First-principles data

At the PBEsol level, the (110) facet of tetragonal Hf5Mn4Ru [P4/mmm, no. 123] (8.9 Å film) shows an electron work function of 4.42 eV.